HfTaB₂ (P4/mmm), Cl_{B} (next to 4 Hf and 2 Ta), 1-in-16 replacement by PET-MAD-S 1.6 (machine-learned potential) -> substitution energy -1.04 eV
Mg₂Hg(1 0 0) (Pnma), film thickness 12.2 Å by r2SCAN -> work function 3.63 eV
InAl₅As₆ (P-3m1), V_{As} (q = 0) (site 3 of 3), 36-atom simulation cell by RPBE -> density of states within about 0.4 eV of the Fermi level 0.242 states/eV per atom
Ta₂NbVO₁₀ (Pm), N_{O} (site 9 of 10), 5% N doping by LAK -> computed widest gap near the Fermi level 1.691 eV, computed gap between filled and empty levels 1.691 eV
FeCoNi (P3m1), Zn_{Co}, 25% Zn doping by RPBE -> density of states within about 0.4 eV of the Fermi level 1.104 states/eV per atom, spin polarisation near the Fermi level -51.12 %, net spin moment of the cell 16.77 μB, largest spin moment on one atom 2.410 μB
Li₄PCl(11-20) (R-3m), film thickness 10.5 Å by LAK -> ionization potential 4.26 eV
ordered MoS₀.₅SeTe₀.₅ (P3m1), Fᵢ (q = 0), 24-atom supercell, elemental reference states by vdW-DF2 (remark: doubtful: it includes the strain energy of another functional's geometry) -> defect formation energy 0.00 eV
Pb₂SnSe₃ (P-3m1) by RPBE (remark: doubtful: it includes the strain energy of another functional's geometry) -> energy of formation -0.45 eV per atom